Simulation summary

Q: What does DFT (LDA) give for Sc2HfTiIr3 [Cm] (remark: doubtful: it includes the strain energy of another functional's geometry)?
A: The mixing enthalpy with respect to R3̄m Sc₂Hf₂Ir₃ and R3̄m Sc₂Ti₂Ir₃ is 10.74 meV atom⁻¹.